compound	case	functional	remark	min. Si-Si bond distance [Å]	longest Si–Si bond length [Å]	bond length between surface Si and adsorbate N [Å]
silicon (100) surface in the 2×1 reconstruction with one fluorine atom bonded to each dimer atom	surface Si atom (bonded to 3 Si, and to N of the adsorbate; 1.4 Å below the adsorbate-free surface's top heavy atom; one of 2 alike) beside reacted Zr(NMe2)4 (split into C4H12F2N2Zr (with F2 from the slab, with no bond to the surface) and 2 × C2H6N (on Si)), coverage 0.85 per nm²	r2SCAN+rVV10	other products may be lower	2.37	2.44	1.78